Simulation summary

## H–Si bond scission in adsorbed SiH to give adatoms on fluorine-precovered Mo(110) (10.7 F atoms/nm²), supercell area of 1.12 nm²
r2SCAN+rVV10//rev-vdW-DF2 results
remark: the same calculation in rev-vdW-DF2 missed its lab check on clean surfaces' barriers; the layer has a lower arrangement that the search missed; the layer rearranges into a higher form than its reference, and a lower one may exist; the saddle is mainly another motion than the bond's breaking
ΔE_TS relative to the clean surface (gas-phase reference for both): 0.34 eV